Calculated properties

We ran r2SCAN ΔSCF on r2SCAN+rVV10 geometries on a surface Hf atom (bonded to 5 O, and to F of the adsorbate; 1.4 Å below the adsorbate-free surface's top heavy atom) beside intact adsorbed CHF3 on clean (001)-oriented monoclinic HfO₂ surface (coverage 0.95 per nm²) (remark: its lab check passed, but had no case like this; the surface is metastable, as it has a lower form; its calibration, in a metal, may not carry over; a bond of the surface opens; less sure for a transition metal in a compound) and found that its EB(Hf 4f7/2) (adsorbate-free surface E_vac = 0, calibrated to one experimental line) is 22.39 eV.